Calculated properties

Crystal & System & Theory & Result \\
\hline
gaseous SiHFClBr⁻ & doublet, anion of: bromochlorofluorosilane & ωB97X-D3(BJ) & distance between Si and H 1.492 angstrom; distance between Si and F 1.631 angstrom; distance between Si and Cl 2.243 angstrom; distance between Si and Br 2.489 angstrom; Br–Si–Cl interatomic angle 162 °; Br–Si–F interatomic angle 95 ° \\
second transition state in the aqueous cleavage of the Si-H bond of Si(SiH3)(NH2)(OH)-H (a cluster model of silicon with nitrogen) by OH⁻ & 3 further explicit waters, etchant at 1 mol/L, associative path; at this point: Si-H breaks and 2 H transfers & B3LYP-D4/C-PCM & interatomic distance r(Si-H) for the bond to the departing group 2.369 angstrom; imaginary frequency magnitude 481 cm⁻¹ \\
second transition state in the aqueous oxidation of the Si-H bond of Si(GeH3)3-H (a cluster model of SiGe) by H2O2 & 3 further explicit waters, etchant at 1 mol/L, multistep oxidation; at this point: H-O forms, Si-H breaks and O-O breaks & B3LYP-D4/C-PCM & interatomic distance r(Si-H) for the bond to the departing group 1.546 angstrom; imaginary frequency magnitude 557 cm⁻¹ \\
transition state for gas-phase ligand exchange between SiH$_2$Cl$_2$ and Al(C$_2$H$_5$)$_3$ to give SiHCl$_2$CH$_2$CH$_3$ and AlH(C$_2$H$_5$)$_2$ & singlet path & ωB97X-D3(BJ) & r_Si–H (breaking bond) 1.61 angstrom; Mayer bond index of the breaking Si···H bond 0.52; r_Al–C (breaking bond) 2.13 angstrom; Mayer bond index of the breaking Al···C bond 0.53; r_Si–C (forming bond) 2.17 angstrom; Mayer bond order between the bond-forming Si and C atoms 0.59 \\
the second transition state in the aqueous oxidation of the Si-H bond of Si(GeH3)2(OH)-H (a cluster model of SiGe) by H2O2 & 3 further explicit waters, etchant at 1 mol/L, multistep oxidation; at this point: H-O forms, Si-H breaks, O-O breaks and H transfer & B3LYP-D4/C-PCM & interatomic distance r(Si-H) for the bond to the departing group 1.549 angstrom; imaginary frequency magnitude 538 cm⁻¹ \\
gaseous SiHFCl2⁻ & doublet, anion of: dichlorofluorosilane & ωB97X-D3(BJ) & distance between Si and H 1.492 angstrom; distance between Si and F 1.633 angstrom; central atom–ligand distance d(Si–Cl) 2.276 angstrom; θ_Cl-Si-Cl 163 °; Cl–Si–F interatomic angle 95 °; Cl–Si–H interatomic angle 95 ° \\
first intermediate in the aqueous cleavage of the Si-H bond of Si(OSiH3)3-H (a cluster model of silicon's native oxide) by HF2⁻ & 3 further explicit waters, etchant at 1 mol/L, associative path; at this point: adduct & B3LYP-D4/C-PCM & interatomic distance r(Si-H) for the bond to the departing group 1.497 angstrom; Si-F bond length (entering group) 1.708 angstrom; ∠(new ligand–central atom–leaving group) 92 ° \\
intermediate in the aqueous oxidation of the Si-H bond of Si-H on the dimer of a nine-atom cage cut from Si(100) and capped with H (a cluster model of silicon) by HO2⁻ & 3 further explicit waters, etchant at 1 mol/L, multistep oxidation; at this point: adduct & B3LYP-D4/C-PCM & interatomic distance r(Si-H) for the bond to the departing group 1.497 angstrom; Si-O bond length (entering group) 1.879 angstrom; ∠(new ligand–central atom–leaving group) 90 ° \\